First-principles data

hexagonal titanium aluminide (space group P-6m2), (0001)-plane biaxial strain: +2% by DFT (PBE) => average volume per atom 17 A^3/atom
tetragonal Ba<sub>2</sub>O<sub>6</sub>SnZr (space group P4/mmm), (100)-plane biaxial strain: +1.5% by DFT (PBEsol) => strain energy 6.207 meV per atom, mean in-plane stress σ<sub>∥</sub> (positive = tensile) 4.699 GPa